formula; method; remark; standard deviation across samples of the thermodynamic (+2/0) transition level, each charge state at its most stable site [eV]
missing oxygen atom in a low-density amorphous InGaZnO₄ network of 5.24 g/cm³; r2SCAN meta-GGA; "a learned potential made the glass; not checked against measurements; the RPA puts such levels lower in energy"; 0.12